First-principles data

compound, space group, method, surface energy [J/m2]
Cs3SI(100) slab, No. 62, r2SCAN, 0.2